DFT results

1. TiSnSe4, sheet: r²SCAN work function 5.83 eV
2. SnTe$_4$Zr, 2D form, both in-plane lattice constants changed by +0.8%: GGA-PBEsol work function 5.26 eV
3. ordered TiS$_{1.5}$Se$_{0.5}$, 2D form: GGA-PBEsol (remark: doubtful) work function 5.79 eV
4. TiPtSTe3, sheet: r2SCAN+rVV10 (remark: doubtful) work function 4.45 eV
5. ordered TiS$_{0.5}$Se$_{1.5}$, 2D form: GGA-PBEsol work function 5.47 eV
6. Nb2Se2STe, sheet: GGA-PBE (remark: doubtful) work function 5.23 eV
7. ordered Hf$_{0.5}$Zr$_{0.5}$SeTe, 2D form: GGA-PBE work function 4.94 eV
8. Zr2Sn2Te3Se5, sheet: PW91 work function 5.67 eV
9. PtSe, sheet, on the lattice of PtTe: DFT-LDA work function 5.41 eV
10. GePbSnTe$_4$, 2D form: GGA-PBE (remark: doubtful) work function 5.09 eV
11. MoReS$_4$, 2D form, +1% uniaxial strain along the shortest lattice vector: GGA-PBE work function 4.30 eV
12. WMo2ReSe8, sheet: GGA-PBE work function 4.03 eV